First-principles data

formula  symmetry  system  theory  remark  isotropic ⁹¹Zr hyperfine coupling a [MHz]
hexagonal La$_2$O$_3$  P-3m1  zirconium–oxygen defect pair (Zr$_\text{La}$–O$_\text{i}$), charge 0, spin 1/2, about Cs symmetry, nucleus: Zr with 5 O at 2.01 to 2.13 Å, part of the defect, 3.33 Å from the atom with the most spin  HSE06 hybrid DFT  this charge is never the stable one; the isotropic part is numerically unsure by about 3 MHz; the isotropic part lacks core polarization  3.30